Relaxed structures from a DFT study of Ba on Hf's site next to Ta on Hf's site in HfO2 (P21/c)

They can include metastable forms and reference structures, such as a clean host or a free molecule. Learned potentials proposed many of the starting structures, and made any amorphous part.

A periodic cell (BaHf46O96Ta, charge -1), relaxed in HSE06:
144
Lattice="-4.2463 10.3485 -5.2284 4.2463 10.3485 5.2284 11.134 -5.1742 -5.2284" pbc="T T T"
Hf 7.794 7.603 -8.94
O 6.089 6.557 -8.14
O 6.46 3.692 -7.98
O 6.668 9.155 -7.75
O 8.51 7.235 -7.068
O 8.491 1.747 -7.04
O 3.393 6.894 -7.037
Hf 5.151 7.947 -6.758
Hf -0.014 7.98 -6.75
Ba 7.458 5.223 -6.436
Hf 7.323 0.195 -6.327
Hf 2.205 5.389 -6.329
Hf 2.224 10.549 -6.298
Hf 7.354 10.577 -6.319
O 9.13 9.595 -6.072
O 9.062 -0.866 -6.026
O 3.901 4.311 -6.041
O -1.191 9.471 -6.003
O 3.936 9.456 -6.022
O 9.482 4.218 -5.801
O 10.912 -3.837 -5.405
O 5.746 1.246 -5.366
O 0.633 6.512 -5.353
O 10.923 1.353 -5.342
O 10.88 6.5 -5.294
O 0.642 11.674 -5.331
O 5.751 11.677 -5.35
O 10.907 11.697 -5.333
O 5.665 6.598 -5.195
O 1.119 9.017 -5.1
O 6.297 9.044 -5.127
O 6.042 3.66 -5.037
O 8.084 0.907 -4.449
O 2.913 6.018 -4.416
O -2.189 11.218 -4.393
O 2.958 11.206 -4.424
O 8.075 11.234 -4.419
Hf 4.685 10.109 -4.158
Hf 9.759 15.313 -4.176
Hf 9.787 -0.197 -4.132
Hf 4.665 4.962 -4.14
O 8.289 6.017 -4.144
Hf -0.467 10.137 -4.125
Hf 9.788 10.123 -4.148
Ta 9.829 4.924 -4.049
Hf 6.857 2.339 -3.699
Hf 12.08 2.374 -3.689
Hf 1.79 7.544 -3.71
Hf 6.891 7.524 -3.688
Hf 12.039 7.552 -3.705
Hf 1.771 12.709 -3.695
Hf 6.856 12.719 -3.713
Hf 11.983 12.712 -3.729
O -1.557 13.83 -3.507
O 8.569 -1.647 -3.397
O 3.478 3.462 -3.394
O 8.632 3.489 -3.426
O 3.501 8.619 -3.418
O 8.619 8.629 -3.426
O -1.706 8.693 -3.35
O 3.492 13.783 -3.436
O 8.435 13.895 -3.406
O 5.322 1.25 -2.728
O 10.456 1.296 -2.732
O 0.222 6.406 -2.744
O 5.322 6.405 -2.673
O 10.501 6.392 -2.728
O 10.448 11.519 -2.725
O 0.187 11.597 -2.707
O 5.296 11.576 -2.728
O 5.325 16.782 -2.735
O 5.795 -1.25 -2.49
O 0.692 3.915 -2.499
O 5.815 3.912 -2.477
O 10.877 3.946 -2.495
O 10.938 9.044 -2.492
O 0.672 9.07 -2.488
O 5.818 9.066 -2.521
O 0.724 14.293 -2.512
O 5.761 14.265 -2.499
O 2.527 1.716 -1.802
O 7.639 1.709 -1.809
O 12.767 1.765 -1.791
O 2.508 6.907 -1.805
O 7.603 6.933 -1.755
O 12.783 6.888 -1.819
O 7.6 12.035 -1.827
O 2.497 12.062 -1.812
O 2.518 17.245 -1.807
Hf -0.857 7.883 -1.571
Hf -0.875 13.19 -1.551
Hf -0.886 2.809 -1.531
Hf 4.239 2.81 -1.52
Hf 9.348 2.79 -1.51
Hf 4.236 7.971 -1.525
Hf 9.342 7.976 -1.523
Hf 4.219 13.132 -1.533
Hf 9.278 13.117 -1.546
Hf 1.333 0.222 -1.09
Hf 1.359 5.379 -1.084
Hf 6.452 5.388 -1.077
Hf 11.58 5.412 -1.076
Hf 6.441 10.541 -1.091
Hf 1.342 15.743 -1.078
Hf 1.318 10.546 -1.048
O 3.085 4.337 -0.828
O 8.171 4.308 -0.812
O 13.285 4.303 -0.812
O 3.081 9.497 -0.816
O 8.172 9.47 -0.803
O 3.056 14.647 -0.811
O 4.892 6.524 -0.095
O 9.984 6.503 -0.127
O 4.902 11.677 -0.125
O 5.377 3.84 0.114
O 10.463 3.839 0.098
O 0.239 3.878 0.105
O 5.379 9.017 0.102
O 10.487 9.001 0.113
O 0.258 14.203 0.121
O 5.362 14.18 0.109
O 0.254 19.384 0.051
O 0.487 9.099 0.295
O 7.185 6.027 0.829
O 2.099 6.054 0.799
O 12.294 6.077 0.773
O 7.203 11.218 0.794
O 2.132 11.277 0.786
O 2.1 16.399 0.8
Hf 3.834 4.983 1.084
Hf 8.908 4.959 1.087
Hf 3.81 10.148 1.076
Hf 8.917 10.13 1.079
Hf 3.804 15.295 1.071
Hf 6.024 7.555 1.534
Hf 11.147 7.563 1.541
Hf 6.031 12.723 1.528
O 2.675 8.634 1.829
O 7.742 8.628 1.813
O 2.617 13.825 1.815
O 4.454 6.447 2.519
O 4.464 11.613 2.48
O 4.966 9.111 2.71
Hf 3.382 7.994 3.699

A periodic cell (BaHf46O96Ta, charge -2, net moment 1 μB), relaxed in HSE06:
144
Lattice="-4.2463 10.3485 -5.2284 4.2463 10.3485 5.2284 11.134 -5.1742 -5.2284" pbc="T T T"
Hf 7.794 7.588 -8.932
O 6.092 6.544 -8.13
O 6.458 3.697 -7.978
O 6.669 9.144 -7.751
O 8.518 7.212 -7.071
O 8.485 1.807 -6.986
O 3.379 6.894 -7.036
Hf 5.146 7.941 -6.756
Hf -0.014 7.979 -6.755
Ba 7.435 5.21 -6.392
Hf 7.332 0.209 -6.326
Hf 2.199 5.386 -6.326
Hf 2.222 10.549 -6.303
Hf 7.347 10.573 -6.317
O 9.123 9.584 -6.061
O 9.067 -0.864 -6.04
O 3.892 4.309 -6.045
O -1.188 9.477 -6.013
O 3.938 9.461 -6.032
O 9.59 4.398 -5.943
O 10.908 -3.845 -5.403
O 5.745 1.241 -5.372
O 5.749 11.68 -5.357
O 10.901 1.315 -5.34
O 0.623 6.511 -5.35
O 10.925 6.551 -5.3
O 0.641 11.673 -5.332
O 10.91 11.708 -5.33
O 5.619 6.602 -5.2
O 1.121 9.012 -5.121
O 6.296 9.041 -5.131
O 6.015 3.646 -5.028
O 8.067 0.867 -4.428
O 2.897 6.002 -4.411
O -2.189 11.208 -4.395
O 2.95 11.193 -4.418
O 8.076 11.247 -4.425
Hf 4.689 10.105 -4.158
Hf 9.756 15.309 -4.176
Hf 9.788 -0.21 -4.135
Ta 9.872 4.948 -4.108
Hf 4.658 4.965 -4.134
O 8.218 6.059 -4.127
Hf -0.461 10.132 -4.128
Hf 9.791 10.129 -4.14
Hf 6.881 2.349 -3.69
Hf 12.058 2.366 -3.693
Hf 1.785 7.545 -3.713
Hf 6.912 7.498 -3.689
Hf 12.025 7.541 -3.697
Hf 1.77 12.704 -3.695
Hf 6.85 12.72 -3.722
Hf 11.999 12.725 -3.713
O 8.627 3.451 -3.452
O -1.561 13.828 -3.506
O 8.574 -1.672 -3.409
O 3.47 3.461 -3.391
O 3.506 8.604 -3.434
O -1.673 8.666 -3.369
O 8.608 8.673 -3.398
O 3.491 13.778 -3.441
O 8.432 13.893 -3.408
O 5.32 1.25 -2.723
O 10.451 1.279 -2.731
O 0.219 6.412 -2.736
O 5.313 6.403 -2.667
O 10.464 6.44 -2.688
O 10.458 11.529 -2.722
O 0.188 11.597 -2.713
O 5.292 11.586 -2.736
O 5.315 16.78 -2.73
O 5.797 -1.25 -2.5
O 0.688 3.915 -2.499
O 5.804 3.912 -2.47
O 10.911 3.938 -2.504
O 0.704 9.077 -2.532
O 5.8 9.085 -2.512
O 10.95 9.06 -2.492
O 0.722 14.293 -2.507
O 5.758 14.267 -2.502
O 2.519 1.719 -1.798
O 7.632 1.718 -1.792
O 12.772 1.749 -1.792
O 2.504 6.909 -1.803
O 12.79 6.876 -1.821
O 7.594 12.036 -1.831
O 2.497 12.066 -1.81
O 2.509 17.253 -1.793
O 7.58 6.963 -1.717
Hf -0.887 2.801 -1.534
Hf 4.239 2.807 -1.521
Hf 9.347 2.805 -1.542
Hf -0.815 7.925 -1.532
Hf 4.238 7.974 -1.531
Hf 9.346 7.976 -1.525
Hf 4.216 13.132 -1.535
Hf 9.273 13.113 -1.546
Hf -0.877 13.19 -1.546
Hf 1.33 0.218 -1.09
Hf 1.354 5.378 -1.083
Hf 6.451 5.393 -1.08
Hf 11.565 5.409 -1.092
Hf 1.31 10.54 -1.054
Hf 6.438 10.537 -1.091
Hf 1.335 15.742 -1.069
O 3.083 4.337 -0.828
O 8.173 4.32 -0.821
O 13.285 4.301 -0.814
O 3.104 9.517 -0.836
O 8.17 9.484 -0.794
O 3.057 14.656 -0.813
O 4.886 6.524 -0.092
O 9.977 6.5 -0.109
O 4.9 11.679 -0.125
O 5.372 3.837 0.117
O 10.459 3.841 0.09
O 0.24 3.859 0.103
O 5.382 9.012 0.11
O 10.488 8.996 0.107
O 0.257 14.221 0.13
O 5.357 14.178 0.109
O 0.259 19.384 0.057
O 0.536 8.972 0.155
O 2.089 6.043 0.801
O 7.173 6.015 0.842
O 12.29 6.07 0.77
O 2.116 11.243 0.795
O 7.201 11.219 0.802
O 2.088 16.384 0.825
Hf 3.83 4.981 1.084
Hf 8.905 4.959 1.083
Hf 3.802 10.14 1.072
Hf 8.921 10.134 1.075
Hf 3.8 15.296 1.079
Hf 6.021 7.553 1.536
Hf 11.142 7.556 1.536
Hf 6.027 12.72 1.528
O 2.666 8.626 1.822
O 7.742 8.623 1.81
O 2.624 13.804 1.804
O 4.451 6.442 2.521
O 4.462 11.607 2.478
O 4.959 9.105 2.713
Hf 3.372 7.991 3.699

A periodic cell (BaHf46O96Ta, charge -3, net moment 2 μB), relaxed in HSE06:
144
Lattice="-4.2463 10.3485 -5.2284 4.2463 10.3485 5.2284 11.134 -5.1742 -5.2284" pbc="T T T"
Hf 7.798 7.584 -8.932
O 6.1 6.54 -8.125
O 6.472 3.701 -7.968
O 6.674 9.138 -7.751
O 8.531 7.205 -7.082
O 8.493 1.762 -7.018
O 3.383 6.889 -7.033
Hf 5.153 7.938 -6.752
Hf -0.01 7.978 -6.755
Ba 7.454 5.214 -6.36
Hf 7.335 0.205 -6.331
Hf 2.202 5.384 -6.321
Hf 2.225 10.548 -6.304
Hf 7.344 10.583 -6.322
O 9.117 9.575 -6.054
O 9.065 -0.884 -6.033
O 3.893 4.305 -6.042
O 9.56 4.316 -5.955
O -1.179 9.482 -6.021
O 3.94 9.456 -6.032
O 10.916 -3.846 -5.4
O 5.746 1.235 -5.38
O 5.751 11.689 -5.363
O 10.896 1.307 -5.341
O 0.626 6.51 -5.35
O 10.93 6.568 -5.311
O 0.645 11.672 -5.332
O 10.914 11.71 -5.333
O 5.61 6.601 -5.198
O 1.124 9.007 -5.126
O 6.301 9.042 -5.135
O 6.013 3.64 -5.023
O 8.061 0.845 -4.43
O 2.9 5.997 -4.409
O -2.182 11.205 -4.396
O 2.951 11.188 -4.416
O 8.08 11.259 -4.433
Hf 4.698 10.106 -4.163
Hf 9.765 15.307 -4.171
Hf 9.792 -0.213 -4.134
Hf 4.665 4.963 -4.132
Ta 9.958 4.957 -4.101
O 8.234 6.096 -4.127
Hf -0.456 10.126 -4.129
Hf 9.792 10.129 -4.137
Hf 6.907 2.353 -3.682
Hf 12.041 2.384 -3.698
Hf 1.788 7.542 -3.713
Hf 6.934 7.488 -3.688
Hf 12.019 7.524 -3.688
Hf 1.772 12.702 -3.696
Hf 6.85 12.725 -3.73
Hf 12 12.719 -3.716
O -1.56 13.833 -3.507
O 8.579 -1.679 -3.403
O 8.618 3.408 -3.443
O 3.471 3.461 -3.389
O -1.663 8.649 -3.394
O 3.514 8.601 -3.442
O 8.605 8.695 -3.377
O 3.491 13.777 -3.437
O 8.438 13.896 -3.405
O 5.318 1.247 -2.718
O 10.453 1.27 -2.733
O 0.239 6.393 -2.746
O 5.318 6.402 -2.666
O 10.445 11.538 -2.727
O 0.191 11.597 -2.719
O 5.296 11.594 -2.743
O 5.316 16.779 -2.719
O 10.474 6.499 -2.626
O 5.803 -1.254 -2.5
O 0.693 3.906 -2.496
O 5.802 3.914 -2.464
O 10.998 3.897 -2.473
O 0.711 9.076 -2.548
O 5.799 9.098 -2.51
O 10.957 9.075 -2.492
O 0.724 14.291 -2.506
O 5.76 14.269 -2.499
O 2.521 1.721 -1.794
O 7.634 1.705 -1.782
O 12.792 1.729 -1.807
O 12.822 6.848 -1.832
O 2.513 6.912 -1.806
O 7.595 12.041 -1.834
O 2.503 12.067 -1.819
O 2.512 17.255 -1.79
O 7.577 6.973 -1.697
Hf 9.342 2.839 -1.572
Hf -0.882 2.798 -1.535
Hf 4.245 2.806 -1.521
Hf -0.821 7.923 -1.537
Hf 4.246 7.979 -1.536
Hf 9.353 7.971 -1.514
Hf 4.217 13.129 -1.536
Hf 9.281 13.112 -1.544
Hf -0.873 13.194 -1.543
Hf 1.335 0.215 -1.09
Hf 1.356 5.384 -1.082
Hf 6.45 5.398 -1.077
Hf 11.56 5.408 -1.091
Hf 1.308 10.54 -1.058
Hf 6.446 10.54 -1.093
Hf 1.336 15.741 -1.069
O 3.121 9.528 -0.85
O 3.086 4.338 -0.832
O 8.156 4.316 -0.801
O 13.292 4.295 -0.803
O 8.171 9.495 -0.787
O 3.061 14.655 -0.816
O 4.886 6.529 -0.092
O 9.97 6.497 -0.082
O 4.911 11.682 -0.128
O 5.369 3.838 0.12
O 0.246 3.858 0.104
O 10.454 3.855 0.098
O 0.585 8.976 0.126
O 5.39 9.014 0.111
O 10.489 8.987 0.109
O 0.259 14.229 0.134
O 5.358 14.178 0.113
O 0.265 19.386 0.059
O 2.091 6.048 0.794
O 12.3 6.075 0.768
O 7.205 11.221 0.809
O 2.138 11.257 0.773
O 2.093 16.382 0.815
O 7.167 6.013 0.853
Hf 3.824 4.986 1.082
Hf 8.904 4.961 1.09
Hf 3.803 10.14 1.065
Hf 8.928 10.138 1.075
Hf 3.8 15.29 1.081
Hf 6.022 7.556 1.538
Hf 11.145 7.551 1.54
Hf 6.03 12.72 1.53
O 2.675 8.629 1.818
O 7.748 8.622 1.809
O 2.622 13.807 1.81
O 4.458 6.44 2.519
O 4.471 11.601 2.476
O 4.966 9.103 2.715
Hf 3.368 7.993 3.694

A periodic cell (BaHf46O96Ta, charge -1), relaxed in DD-r2SCAN (22% exact exchange):
144
Lattice="-4.2408 10.328 -5.2028 4.2408 10.328 5.2028 11.0645 -5.164 -5.2028" pbc="T T T"
Hf 7.726 7.59 -8.893
O 6.025 6.543 -8.094
O 6.403 3.686 -7.946
O 6.614 9.141 -7.719
O 8.41 1.786 -6.967
O 3.337 6.901 -6.984
O 8.422 7.255 -7.002
Hf 5.104 7.928 -6.724
Hf -0.034 7.961 -6.716
Ba 7.403 5.206 -6.411
Hf 7.268 0.197 -6.295
Hf 2.173 5.374 -6.297
Hf 2.19 10.526 -6.268
Hf 7.297 10.551 -6.287
O 9.087 9.605 -6.063
O 9.016 -0.838 -6.02
O 3.878 4.324 -6.031
O -1.19 9.473 -5.989
O 3.909 9.459 -6.01
O 9.459 4.277 -5.809
O 10.835 -3.83 -5.37
O 5.694 1.246 -5.333
O 10.843 1.343 -5.306
O 0.605 6.501 -5.319
O 10.808 6.492 -5.253
O 0.614 11.653 -5.297
O 5.698 11.656 -5.319
O 10.832 11.677 -5.298
O 5.614 6.587 -5.167
O 1.103 8.996 -5.081
O 6.253 9.024 -5.106
O 5.997 3.649 -5.015
O 8.013 0.879 -4.404
O 2.869 5.984 -4.374
O 2.911 11.162 -4.382
O 8.004 11.187 -4.376
O -2.211 11.17 -4.343
Hf 9.698 15.285 -4.156
Hf 9.728 -0.194 -4.112
Hf 4.629 4.955 -4.119
O 8.214 5.981 -4.097
Hf -0.475 10.119 -4.102
Hf 4.647 10.092 -4.136
Hf 9.73 10.108 -4.127
Ta 9.77 4.925 -4.033
Hf 6.809 2.337 -3.681
Hf 12.008 2.365 -3.667
Hf 1.767 7.532 -3.691
Hf 6.842 7.515 -3.671
Hf 11.968 7.542 -3.684
Hf 1.746 12.687 -3.675
Hf 6.804 12.695 -3.695
Hf 11.917 12.692 -3.706
O -1.541 13.767 -3.509
O 8.527 -1.665 -3.4
O 3.462 3.434 -3.392
O 8.598 3.457 -3.443
O 3.487 8.579 -3.418
O 8.581 8.589 -3.431
O 3.477 13.734 -3.438
O 8.393 13.844 -3.412
O -1.688 8.652 -3.346
O 5.279 1.246 -2.707
O 10.389 1.29 -2.711
O 0.204 6.394 -2.721
O 5.28 6.391 -2.656
O 10.432 6.38 -2.709
O 5.25 11.55 -2.708
O 10.382 11.498 -2.704
O 0.168 11.57 -2.683
O 5.28 16.746 -2.715
O 5.762 -1.244 -2.483
O 0.687 3.91 -2.491
O 5.784 3.906 -2.47
O 10.825 3.942 -2.495
O 10.882 9.033 -2.485
O 0.674 9.055 -2.484
O 5.785 9.051 -2.513
O 5.73 14.238 -2.492
O 0.716 14.265 -2.501
O 2.491 1.735 -1.77
O 7.581 1.728 -1.781
O 12.68 1.785 -1.756
O 2.473 6.914 -1.773
O 12.696 6.898 -1.788
O 7.535 12.034 -1.797
O 2.461 12.06 -1.78
O 2.482 17.232 -1.775
O 7.543 6.943 -1.727
Hf -0.885 2.799 -1.522
Hf 4.213 2.801 -1.51
Hf 9.299 2.782 -1.507
Hf -0.848 7.876 -1.545
Hf 4.21 7.951 -1.515
Hf 9.291 7.958 -1.516
Hf 4.193 13.104 -1.523
Hf 9.228 13.086 -1.537
Hf -0.879 13.158 -1.538
Hf 1.32 0.218 -1.081
Hf 1.346 5.363 -1.078
Hf 6.415 5.375 -1.073
Hf 11.516 5.397 -1.07
Hf 6.401 10.516 -1.085
Hf 1.328 15.707 -1.071
Hf 1.306 10.52 -1.044
O 3.081 4.35 -0.84
O 8.143 4.322 -0.832
O 13.233 4.319 -0.829
O 3.078 9.501 -0.831
O 8.142 9.473 -0.818
O 3.053 14.641 -0.824
O 4.858 6.511 -0.088
O 9.926 6.493 -0.12
O 4.868 11.656 -0.116
O 0.259 19.341 0.05
O 5.356 3.829 0.11
O 10.416 3.83 0.09
O 0.243 3.862 0.101
O 5.356 8.994 0.099
O 10.44 8.982 0.106
O 5.341 14.149 0.104
O 0.261 14.172 0.117
O 0.492 9.047 0.268
O 2.071 6.01 0.821
O 7.135 5.993 0.843
O 12.218 6.043 0.788
O 2.102 11.224 0.808
O 7.152 11.173 0.812
O 2.074 16.341 0.824
Hf 3.818 4.971 1.083
Hf 8.867 4.953 1.081
Hf 3.794 10.128 1.074
Hf 8.875 10.112 1.075
Hf 3.791 15.269 1.069
Hf 5.994 7.541 1.527
Hf 11.092 7.551 1.533
Hf 6.002 12.7 1.521
O 2.681 8.589 1.801
O 7.721 8.588 1.786
O 2.627 13.772 1.786
O 4.431 6.429 2.514
O 4.44 11.587 2.475
O 4.953 9.094 2.695
Hf 3.376 7.973 3.684

A periodic cell (BaHf46O96Ta, charge -2, net moment 1 μB), relaxed in DD-r2SCAN (22% exact exchange):
144
Lattice="-4.2408 10.328 -5.2028 4.2408 10.328 5.2028 11.0645 -5.164 -5.2028" pbc="T T T"
Hf 7.73 7.577 -8.885
O 6.033 6.528 -8.081
O 6.403 3.692 -7.943
O 6.618 9.13 -7.719
O 3.327 6.902 -6.983
O 8.433 7.234 -7.007
O 8.406 1.842 -6.919
Hf 5.104 7.921 -6.722
Hf -0.032 7.962 -6.72
Ba 7.399 5.188 -6.367
Hf 7.278 0.21 -6.293
Hf 2.169 5.373 -6.295
Hf 2.191 10.527 -6.273
Hf 7.292 10.548 -6.284
O 9.081 9.595 -6.051
O 9.023 -0.835 -6.032
O 3.87 4.321 -6.033
O -1.185 9.48 -5.999
O 3.914 9.462 -6.02
O 9.58 4.441 -5.948
O 10.834 -3.835 -5.367
O 5.695 1.242 -5.338
O 10.827 1.312 -5.305
O 0.599 6.501 -5.316
O 10.858 6.556 -5.264
O 0.616 11.652 -5.299
O 5.697 11.66 -5.326
O 10.837 11.69 -5.295
O 5.576 6.589 -5.175
O 1.107 8.992 -5.101
O 6.255 9.021 -5.109
O 5.973 3.638 -5.007
O 7.998 0.842 -4.384
O 2.857 5.971 -4.371
O 2.909 11.153 -4.379
O 8.007 11.202 -4.382
O -2.207 11.163 -4.345
Hf 9.697 15.284 -4.154
Hf 9.731 -0.206 -4.113
Ta 9.818 4.946 -4.092
Hf 4.626 4.958 -4.114
O 8.151 6.031 -4.086
Hf -0.467 10.116 -4.104
Hf 4.654 10.089 -4.137
Hf 9.734 10.116 -4.118
Hf 6.834 2.348 -3.674
Hf 11.991 2.36 -3.668
Hf 1.766 7.534 -3.695
Hf 6.865 7.489 -3.673
Hf 11.957 7.537 -3.676
Hf 1.748 12.683 -3.675
Hf 6.799 12.697 -3.703
Hf 11.931 12.705 -3.693
O 8.591 3.423 -3.463
O -1.543 13.768 -3.51
O 8.536 -1.689 -3.412
O 3.456 3.435 -3.39
O -1.658 8.63 -3.364
O 3.493 8.568 -3.433
O 8.571 8.636 -3.4
O 3.477 13.732 -3.44
O 8.391 13.844 -3.412
O 5.279 1.247 -2.703
O 10.387 1.274 -2.71
O 0.204 6.401 -2.714
O 5.274 6.39 -2.652
O 10.403 6.426 -2.671
O 10.394 11.509 -2.7
O 0.172 11.573 -2.691
O 5.249 11.561 -2.715
O 5.274 16.745 -2.71
O 5.766 -1.244 -2.492
O 0.685 3.913 -2.49
O 5.775 3.908 -2.463
O 10.857 3.932 -2.497
O 10.895 9.049 -2.483
O 0.705 9.061 -2.525
O 5.771 9.07 -2.504
O 5.728 14.241 -2.494
O 0.716 14.267 -2.497
O 2.486 1.739 -1.766
O 7.576 1.736 -1.767
O 12.689 1.77 -1.758
O 2.473 6.915 -1.774
O 12.708 6.888 -1.789
O 7.533 12.035 -1.8
O 2.464 12.062 -1.781
O 2.477 17.241 -1.764
O 7.524 6.972 -1.69
Hf -0.883 2.794 -1.524
Hf 4.215 2.8 -1.511
Hf 9.3 2.797 -1.537
Hf -0.809 7.911 -1.517
Hf 4.213 7.957 -1.52
Hf 9.296 7.959 -1.517
Hf 4.191 13.104 -1.524
Hf 9.225 13.085 -1.536
Hf -0.877 13.162 -1.533
Hf 1.32 0.215 -1.081
Hf 1.344 5.364 -1.076
Hf 6.416 5.381 -1.076
Hf 11.504 5.396 -1.086
Hf 6.401 10.514 -1.085
Hf 1.323 15.709 -1.062
Hf 1.293 10.516 -1.047
O 8.145 4.333 -0.836
O 13.234 4.317 -0.829
O 3.082 4.35 -0.84
O 3.096 9.519 -0.847
O 8.141 9.487 -0.808
O 3.054 14.65 -0.824
O 4.855 6.513 -0.085
O 9.922 6.492 -0.103
O 4.868 11.658 -0.116
O 0.246 3.847 0.1
O 5.354 3.828 0.113
O 10.413 3.833 0.084
O 0.544 8.936 0.15
O 5.36 8.992 0.106
O 10.444 8.979 0.1
O 5.337 14.149 0.105
O 0.263 14.198 0.127
O 0.265 19.344 0.055
O 2.066 6.004 0.822
O 12.216 6.038 0.786
O 2.091 11.198 0.815
O 7.152 11.176 0.82
O 2.066 16.332 0.846
O 7.126 5.983 0.856
Hf 3.816 4.971 1.082
Hf 8.866 4.954 1.079
Hf 3.786 10.123 1.069
Hf 8.881 10.117 1.072
Hf 3.789 15.271 1.077
Hf 5.994 7.541 1.529
Hf 11.09 7.545 1.528
Hf 6 12.699 1.522
O 2.676 8.583 1.797
O 7.723 8.585 1.784
O 2.635 13.757 1.778
O 4.432 6.426 2.516
O 4.441 11.584 2.475
O 4.949 9.092 2.697
Hf 3.369 7.973 3.684

A periodic cell (BaHf46O96Ta, charge -3, net moment 2 μB), relaxed in DD-r2SCAN (22% exact exchange):
144
Lattice="-4.2408 10.328 -5.2028 4.2408 10.328 5.2028 11.0645 -5.164 -5.2028" pbc="T T T"
Hf 7.73 7.569 -8.881
O 6.041 6.517 -8.068
O 6.413 3.697 -7.933
O 6.619 9.123 -7.718
O 3.326 6.897 -6.979
O 8.439 7.225 -7.014
O 8.404 1.824 -6.931
Hf 5.108 7.915 -6.717
Hf -0.032 7.961 -6.72
Hf 7.279 0.209 -6.295
Ba 7.42 5.179 -6.324
Hf 2.167 5.37 -6.29
Hf 2.191 10.525 -6.275
Hf 7.284 10.556 -6.287
O 9.022 -0.845 -6.03
O 3.866 4.317 -6.032
O 9.604 4.428 -6.037
O -1.176 9.492 -6.012
O 3.914 9.458 -6.022
O 9.071 9.585 -6.041
O 10.839 -3.837 -5.361
O 5.692 1.236 -5.345
O 10.819 1.304 -5.304
O 0.597 6.499 -5.316
O 10.87 6.589 -5.27
O 0.617 11.65 -5.298
O 5.695 11.67 -5.334
O 10.837 11.694 -5.296
O 5.562 6.587 -5.172
O 1.109 8.987 -5.11
O 6.255 9.022 -5.112
O 5.962 3.629 -5.001
O 7.986 0.813 -4.38
O 2.855 5.963 -4.369
O 2.906 11.146 -4.377
O 8.006 11.215 -4.39
O -2.205 11.154 -4.342
Hf 9.731 -0.211 -4.112
Hf 4.626 4.957 -4.111
Ta 9.906 4.959 -4.105
O 8.163 6.081 -4.091
Hf -0.465 10.108 -4.104
Hf 4.658 10.091 -4.141
Hf 9.731 10.118 -4.113
Hf 9.703 15.281 -4.146
Hf 6.853 2.35 -3.667
Hf 11.973 2.37 -3.67
Hf 1.766 7.532 -3.696
Hf 6.882 7.479 -3.671
Hf 11.953 7.529 -3.665
Hf 1.746 12.678 -3.674
Hf 6.794 12.703 -3.711
Hf 11.933 12.702 -3.694
O 8.576 3.378 -3.469
O -1.546 13.77 -3.511
O 8.541 -1.703 -3.411
O 3.453 3.433 -3.387
O -1.636 8.593 -3.409
O 3.499 8.563 -3.443
O 8.564 8.663 -3.375
O 3.473 13.729 -3.436
O 8.394 13.846 -3.408
O 5.272 1.242 -2.697
O 10.385 1.264 -2.711
O 0.218 6.386 -2.721
O 10.382 11.517 -2.703
O 0.171 11.573 -2.698
O 5.248 11.568 -2.722
O 5.271 16.743 -2.7
O 5.276 6.389 -2.649
O 10.418 6.48 -2.614
O 5.77 -1.248 -2.495
O 0.689 3.906 -2.487
O 5.769 3.909 -2.457
O 10.928 3.895 -2.469
O 0.722 9.058 -2.547
O 5.764 9.084 -2.5
O 10.901 9.064 -2.481
O 5.725 14.242 -2.491
O 0.713 14.265 -2.494
O 2.482 1.744 -1.759
O 7.573 1.727 -1.758
O 12.705 1.749 -1.77
O 2.479 6.916 -1.778
O 12.736 6.866 -1.793
O 7.53 12.038 -1.803
O 2.464 12.059 -1.786
O 2.475 17.246 -1.756
O 7.517 6.981 -1.668
Hf 9.29 2.831 -1.572
Hf -0.879 2.791 -1.521
Hf 4.217 2.798 -1.51
Hf -0.811 7.916 -1.521
Hf 4.215 7.964 -1.524
Hf 9.3 7.953 -1.508
Hf 4.186 13.099 -1.525
Hf 9.228 13.083 -1.535
Hf -0.878 13.165 -1.529
Hf 1.321 0.213 -1.081
Hf 1.343 5.37 -1.075
Hf 6.411 5.385 -1.073
Hf 11.497 5.395 -1.085
Hf 6.405 10.516 -1.086
Hf 1.321 15.707 -1.06
Hf 1.275 10.513 -1.049
O 3.105 9.529 -0.859
O 8.126 4.33 -0.82
O 13.238 4.311 -0.818
O 3.082 4.352 -0.843
O 8.139 9.496 -0.799
O 3.054 14.65 -0.826
O 4.851 6.517 -0.084
O 9.913 6.487 -0.078
O 4.873 11.66 -0.118
O 0.249 3.844 0.102
O 5.349 3.827 0.117
O 10.404 3.845 0.091
O 0.59 8.926 0.119
O 5.362 8.993 0.109
O 10.442 8.97 0.101
O 5.334 14.147 0.108
O 0.263 14.212 0.134
O 0.27 19.345 0.059
O 2.066 6.007 0.817
O 12.222 6.039 0.786
O 2.102 11.207 0.801
O 7.151 11.176 0.829
O 2.063 16.321 0.846
O 7.116 5.98 0.868
Hf 3.81 4.974 1.081
Hf 8.86 4.953 1.086
Hf 3.781 10.122 1.063
Hf 8.884 10.119 1.072
Hf 3.788 15.268 1.08
Hf 5.991 7.543 1.531
Hf 11.089 7.54 1.531
Hf 5.999 12.698 1.525
O 2.68 8.585 1.795
O 7.726 8.581 1.783
O 2.637 13.757 1.784
O 4.434 6.423 2.516
O 4.445 11.578 2.475
O 4.951 9.089 2.7
Hf 3.363 7.975 3.682
